Calculated properties

With DFT-r2SCAN, we obtain for Al3GaN2PSb (Amm2) a mean distance from Al to its 2 nearest neighbours of 1.982 Å.
With DFT-r2SCAN, we obtain for monoclinic Al₄N₃P (Pm) a mean distance from Al to its 2 nearest neighbours of 1.928 Å.